First-principles data

formula	symmetry	functional	result
Sr2InSn3	Cm	r2SCAN	unscreened free-electron (Drude) plasma energy 3.36 eV; smallest principal Drude plasma energy ħω_p 3.14 eV; lowest bulk plasmon energy 11.94 eV; localized surface plasmon resonance quality factor −ε_1/ε_2 at 633 nm 0.03; α_s (opaque sample) 42 %; daylight transmittance of a 10 nm film 21 %
CsCl-type SrTe	-	r2SCAN+rVV10	elastic stiffness C11 111 GPa; elastic stiffness C12 5.0 GPa; elastic stiffness C44 5.4 GPa
MgInPuCl₆	P3̄1c	HSE06	calculated VBM–CBM gap 3.14 eV
Ta₃CSe₃	R3̄	r2SCAN+rVV10	lightness (L*) 72; a* (CIELAB colour) -3; yellowness (b*) -1; chroma C* 3
Ag2NiRhO4	P2/m	r2SCAN+U	silver 4d density of states at the Fermi energy per eV per silver atom 0.11; nickel 3d density of states at the Fermi energy per eV per nickel atom 0.16; rhodium 4d density of states at the Fermi energy per eV per rhodium atom 1.41; oxygen 2p density of states at the Fermi energy per eV per oxygen atom 0.29
NH₄Ge₃O₄(BO₄)	P1̄	HSE06	calculated smallest direct gap 5.33 eV; calculated energy gap including spin-orbit interaction 5.30 eV
Mn13Al4Sb2Si2O28	C2/m	r2SCAN+U	elastic shear modulus 55.4 GPa; elastic modulus (E) 147 GPa; Poisson coefficient 0.33; ρ 4.56 g/cc; bulk modulus under hydrostatic loading 140 GPa; universal anisotropy index A^U 0.14
Ba₆AsTe₂At₃	C2/m	r2SCAN+rVV10	ΔH_f -1.74 eV/atom
Rh₃Bi₂As	Cmc2₁	r2SCAN	size of the As NMR quadrupolar coupling C_Q 40.6 MHz; highest nuclear quadrupole resonance frequency of arsenic 22.7 MHz
Nb₄W₃Mo	Pmmm	r2SCAN	d_NN(Nb–Mo) 2.78 Å; d_NN(Nb–W) 2.79 Å
pentlandite Co₈FeS₈	-	r2SCAN	local magnetic moment on Co 0.14 μ_B; local magnetic moment on Fe -0.17 μ_B
SrAl₃Ge	I4mm	r2SCAN	interband part of Im ε(ω) at a photon energy of 3 eV 20; interband part of Im ε(ω) at a photon energy of 5 eV 5.1